First-principles data

Crystal & Space group & Theory & Result \\
\hline
hexagonal ZrTi$_3$In$_3$ & P6$_3$/m, #176 & DFT (r2SCAN) & Drude plasma energy ħΩ_p 1.71 eV; square root of the mean-square Fermi velocity 1.87 ×10⁵ m/s; λ × ρ$_0$ 34.2 ×10⁻¹⁶ Ω m²; plasma frequency along the direction where it is lowest 1.54 eV; max. plasma freq. 2.02 eV; electrical resistivity times electron mean free path (ρ·λ) for transport along the best axis 25.5 ×10⁻¹⁶ Ω m² \\
triclinic Hg$_2$CdF$_8$ & P$\bar{1}$, #2 & r²SCAN+rVV10 & average volume of mercury atoms by Bader partitioning 16.0 Å^3; average volume of cadmium atoms by Bader partitioning 13.9 Å^3; average volume of fluorine atoms by Bader partitioning 14.1 Å^3 \\
tetragonal La$_3$Y$_4$Ag & P4/mmm, #123 & DFT (r2SCAN) & ε$_2$^inter(0.5 eV) 50; ε$_2$^inter(0.75 eV) 38; ε$_2$^inter(1 eV) 32; ε$_2$^inter(1.25 eV) 33; ε$_2$^inter(1.5 eV) 27; ε$_2$^inter(2 eV) 19 \\
Sc2Ru3Si4 & C2/c & DFT (r2SCAN) & real part ε$_1$ of the complex permittivity for 633 nm light 17; imaginary permittivity ε″ at 633 nm 21 \\
monoclinic Cu$_2$Ga$_2$Te$_3$Se & C2, #5 & DFT (r2SCAN) & electronic band gap at the r2SCAN level without SOC 0.71 eV \\
Cd3SiO5 & P4/nmm & DFT (r2SCAN) & effective mass of electrons 0.29 m₀ \\
ScZr2ZnO & P4/mmm & DFT (r2SCAN) & bare conduction-electron plasma energy E$_p$ 3.54 eV; smallest principal Drude plasma energy ħω_p 3.29 eV; lowest-energy plasmon 9.23 eV; solar energy absorption of an opaque layer 45 %; daylight transmission at 10 nm thickness 22 %; energy width ΔE of the hyperbolic window 0.00 eV \\
tetragonal V$_5$Mn$_4$Rh & P4/mmm, #123 & DFT (r2SCAN) & Drude plasma energy ħΩ_p 3.91 eV; square root of the mean-square Fermi velocity 3.67 ×10⁵ m/s; λ × ρ$_0$ 14.1 ×10⁻¹⁶ Ω m²; plasma frequency along the direction where it is lowest 3.78 eV; max. plasma freq. 4.16 eV; electrical resistivity times electron mean free path (ρ·λ) for transport along the best axis 13.9 ×10⁻¹⁶ Ω m² \\
triclinic Ni$_4$Al$_{11}$ & P$\bar{1}$, #2 & DFT (r2SCAN) & energy width ΔE of the hyperbolic window 0.00 eV; interband ε$_2$ averaged over 800–2500 nm 64 \\
monoclinic Rb$_2$Cr$_2$O$_7$ & P2$_1$/c, #14 & DFT (r2SCAN) & electronic band gap at the r2SCAN level without SOC 3.13 eV \\
MgTi2Co3 & P4/mmm & DFT (r2SCAN) & Drude plasma energy ħΩ_p 4.23 eV; square root of the mean-square Fermi velocity 4.73 ×10⁵ m/s; λ × ρ$_0$ 13.9 ×10⁻¹⁶ Ω m²; plasma frequency along the direction where it is lowest 4.21 eV; max. plasma freq. 4.25 eV; electrical resistivity times electron mean free path (ρ·λ) for transport along the best axis 13.4 ×10⁻¹⁶ Ω m² \\
Y2Zr3Sn4 & P21/c & DFT (r2SCAN) & theoretical fundamental gap including spin–orbit effects 0.00 eV \\